DFT results

compound; space group; system; method; result
tetragonal MoSi2; I4/mmm, no. 139; single additional Ga atom, kick-out configuration on an Si site; r²SCAN; "local magnetic moment on Ga 0 μ_B; relaxation volume ΔV_rel 21.1 Å^3; nearest Ga–Si separation 2.48 Å; nearest Ga–Mo separation 2.59 Å"
hexagonal V2AlC; P63/mmc, no. 194; diffusion of interstitial Ga; r²SCAN; "magnetic moment of Ga at the transition state 0 μ_B; relaxation volume at the saddle point 15.4 Å^3; d_min(Ga-Al) at the TS 2.23 Å; d_min(Ga-V) at the TS 2.47 Å"